Simulation summary

In$_2$NbO$_3$ in P2$_1$; r2SCAN; total magnetic moment per atom: 0.04 μB per atom
Lu$_2$Zn$_2$O$_5$ in C2/c; r2SCAN; total magnetic moment per atom: 0.00 μB per atom
SnF4 in I4/mmm; r2SCAN+rVV10; total magnetic moment per atom: 0.00 μB per atom
Na$_2$TeI$_6$ in P312; r2SCAN+rVV10; total magnetic moment per atom: 0.00 μB per atom
FrDy$_2$AlO$_5$ in P2; r2SCAN (remark: 4f moments left out); total magnetic moment per atom: 0.00 μB per atom
VO(NO$_3$)$_2$ in I4/mcm; r2SCAN+U+rVV10; total magnetic moment per atom: 0.00 μB per atom
Pb$_2$ZrO$_5$ in P2$_1$2$_1$2$_1$; r2SCAN+rVV10; total magnetic moment per atom: 0.00 μB per atom
Cu$_3$Ga$_2$Sb$_3$ in P2$_1$/c; r2SCAN+rVV10; total magnetic moment per atom: 0.00 μB per atom
monoclinic yttrium borate; r2SCAN+rVV10; total magnetic moment per atom: 0.00 μB per atom
SrLaGaReO$_6$ in R3; HSE06; total magnetic moment per atom: 0.15 μB per atom
BaPbCr$_2$O$_5$ in Pca2$_1$; r2SCAN+U; total magnetic moment per atom: 0.00 μB per atom
BaLaGe$_3$ in I-42d; r2SCAN; total magnetic moment per atom: 0.00 μB per atom
Hf5TiN5 in C2/m; r2SCAN; total magnetic moment per atom: 0.00 μB per atom
Nb$_5$N$_4$ in Pm; r2SCAN; total magnetic moment per atom: 0.00 μB per atom
mercury(I) oxide in Cmcm; r2SCAN+rVV10; total magnetic moment per atom: 0.00 μB per atom
In$_2$WN$_4$ in P4$_1$22; r2SCAN; total magnetic moment per atom: 0.00 μB per atom
MnSc2AlO6 in P-6m2; r2SCAN (remark: the magnetic order is undecided); total magnetic moment per atom: 0.00 μB per atom
TaMoO$_4$ in I4$_1$md; r2SCAN+U; total magnetic moment per atom: 0.00 μB per atom
SrLa2CuO5 in Pnma; r2SCAN; total magnetic moment per atom: 0.00 μB per atom
Nb₂MnH₂ (niobium manganese hydride) in #147; r2SCAN+rVV10; total magnetic moment per atom: 0.26 μB per atom
Nb$_8$Fe$_{15}$Ru in R-3m; r2SCAN; total magnetic moment per atom: 1.45 μB per atom
AlZr2Se6 in R-3m; r2SCAN+rVV10 (remark: the magnetic order is undecided); total magnetic moment per atom: 0.10 μB per atom
CaYPt2 in Cmcm; r2SCAN; total magnetic moment per atom: 0.00 μB per atom
Pd2As in Cmc21; r2SCAN+rVV10; total magnetic moment per atom: 0.00 μB per atom
Ti2AlN in P63/mmc; HSE06; total magnetic moment per atom: 0.00 μB per atom
Ge$_2$TaSe$_4$ in P3; r2SCAN+rVV10; total magnetic moment per atom: 0.00 μB per atom
calcite-type strontium carbonate in R-3c; r2SCAN; total magnetic moment per atom: 0.00 μB per atom
Cu$_2$ZnNiO$_5$ in P-1; r2SCAN+U; total magnetic moment per atom: 0.00 μB per atom
Ru3Pd in R-3m; r2SCAN (remark: the magnetic order is undecided); total magnetic moment per atom: 0.07 μB per atom
HfZrPt6 in R-3m; r2SCAN; total magnetic moment per atom: 0.00 μB per atom
MnZrGeN3 in Pc; r2SCAN; total magnetic moment per atom: 0.00 μB per atom
Cu$_3$VO$_3$ in C2/m; r2SCAN+U (remark: the magnetic order is undecided); total magnetic moment per atom: 0.14 μB per atom